When Zn<sub>7</sub>Mo<sub>6</sub>O<sub>24</sub> in P-1 is calculated with r²SCAN+U, the mean Zn Bader volume is 9.5 Å³, the mean Mo Bader volume is 11.3 Å³ and the mean O Bader volume is 15.3 Å³.

We ran DFT-r2SCAN on HfCo2Ir in P4/mmm and found that its mean Hf Bader volume is 11.7 Å³, its mean Co Bader volume is 12.4 Å³ and its mean Ir Bader volume is 19.6 Å³.

We ran r²SCAN+U on Cs<sub>2</sub>VOF<sub>4</sub>·H<sub>2</sub>O in C2/c and found that its mean Cs Bader volume is 34.2 Å³, its mean V Bader volume is 7.1 Å³, its mean O Bader volume is 16.9 Å³, its mean H Bader volume is 1.5 Å³ and its mean F Bader volume is 15.3 Å³.

When La2Mg12Ag7 in P-6 is calculated with DFT-r2SCAN, the mean La Bader volume is 26.0 Å³, the mean Mg Bader volume is 8.6 Å³ and the mean Ag Bader volume is 44.2 Å³.

We ran DFT-r2SCAN on rhombohedral PrOF and found that its mean Pr Bader volume is 17.0 Å³, its mean O Bader volume is 15.5 Å³ and its mean F Bader volume is 13.8 Å³.

When V<sub>6</sub>WRu<sub>5</sub> in Cmmm is calculated with DFT-r2SCAN, the mean V Bader volume is 9.4 Å³, the mean W Bader volume is 17.6 Å³ and the mean Ru Bader volume is 17.7 Å³.

When MnNiIr<sub>6</sub> in P4/mmm is calculated with DFT-r2SCAN, the mean Mn Bader volume is 8.9 Å³, the mean Ni Bader volume is 9.4 Å³ and the mean Ir Bader volume is 15.2 Å³.

When CoRh<sub>2</sub>Ir<sub>8</sub> in C2/m is calculated with DFT-r2SCAN, the mean Co Bader volume is 9.3 Å³, the mean Rh Bader volume is 12.9 Å³ and the mean Ir Bader volume is 14.7 Å³.

We ran DFT-r2SCAN on LaAgMo2O8 in P-3m1 and found that its mean Ag Bader volume is 19.1 Å³, its mean La Bader volume is 19.9 Å³, its mean Mo Bader volume is 11.2 Å³ and its mean O Bader volume is 18.0 Å³.

We ran DFT-r2SCAN on La<sub>4</sub>Co<sub>2</sub>Rh in I-42d and found that its mean La Bader volume is 24.0 Å³, its mean Co Bader volume is 23.8 Å³ and its mean Rh Bader volume is 27.9 Å³.

When Pd3Zn2Al2 in R-3m is calculated with DFT-r2SCAN, the mean Pd Bader volume is 21.1 Å³, the mean Zn Bader volume is 14.4 Å³ and the mean Al Bader volume is 7.0 Å³.

We ran r²SCAN+rVV10 on CuCoMnTe<sub>3</sub> in P2<sub>1</sub>/m and found that its mean Cu Bader volume is 14.0 Å³, its mean Co Bader volume is 12.6 Å³, its mean Mn Bader volume is 12.4 Å³ and its mean Te Bader volume is 34.3 Å³.

When Nd<sub>2</sub>Te<sub>4</sub>O<sub>11</sub> in C2/c is calculated with DFT-r2SCAN, the mean Nd Bader volume is 15.8 Å³, the mean Te Bader volume is 18.2 Å³ and the mean O Bader volume is 14.5 Å³.

We ran DFT-r2SCAN on Li<sub>4</sub>Er<sub>3</sub>TmS<sub>8</sub> in R-3m and found that its mean Li Bader volume is 3.9 Å³, its mean Er Bader volume is 14.4 Å³, its mean Tm Bader volume is 14.0 Å³ and its mean S Bader volume is 30.6 Å³.

When Ti<sub>8</sub>FeCu<sub>3</sub> in P4/mmm is calculated with DFT-r2SCAN, the mean Ti Bader volume is 13.1 Å³, the mean Fe Bader volume is 17.4 Å³ and the mean Cu Bader volume is 18.1 Å³.

When Ag<sub>2</sub>Te<sub>2</sub>S in C2/m is calculated with r²SCAN+rVV10, the mean Ag Bader volume is 21.0 Å³, the mean Te Bader volume is 33.4 Å³ and the mean S Bader volume is 25.0 Å³.

When ZrMn<sub>12</sub> in C2 is calculated with DFT-r2SCAN, the mean Zr Bader volume is 16.2 Å³ and the mean Mn Bader volume is 14.9 Å³.

We ran DFT-r2SCAN on Rh<sub>2</sub>Bi<sub>3</sub> in R-3c and found that its mean Rh Bader volume is 19.8 Å³ and its mean Bi Bader volume is 27.0 Å³.

We ran r²SCAN+U on CoFe<sub>3</sub>V<sub>2</sub>(PO<sub>4</sub>)<sub>6</sub> in P1 and found that its mean Co Bader volume is 7.7 Å³, its mean Fe Bader volume is 7.5 Å³, its mean V Bader volume is 9.0 Å³, its mean P Bader volume is 2.8 Å³ and its mean O Bader volume is 14.8 Å³.

We ran r²SCAN+rVV10 on Cs<sub>5</sub>BiF<sub>2</sub> in Cmcm and found that its mean Cs Bader volume is 42.4 Å³, its mean Bi Bader volume is 75.2 Å³ and its mean F Bader volume is 18.6 Å³.

We ran DFT-r2SCAN on Ti<sub>4</sub>IrAg in P4/mmm and found that its mean Ti Bader volume is 13.3 Å³, its mean Ir Bader volume is 22.3 Å³ and its mean Ag Bader volume is 22.3 Å³.

When Ac<sub>2</sub>H<sub>5</sub> in I4<sub>1</sub>/amd is calculated with DFT-r2SCAN, the mean Ac Bader volume is 25.4 Å³ and the mean H Bader volume is 10.0 Å³.

When Hg<sub>3</sub>SnTe<sub>2</sub>F<sub>6</sub> in C2/m is calculated with r²SCAN+rVV10, the mean Hg Bader volume is 25.8 Å³, the mean Sn Bader volume is 9.4 Å³, the mean Te Bader volume is 31.5 Å³ and the mean F Bader volume is 15.3 Å³.

When Ti<sub>2</sub>Mo<sub>5</sub> in R-3m is calculated with DFT-r2SCAN, the mean Ti Bader volume is 10.2 Å³ and the mean Mo Bader volume is 17.8 Å³.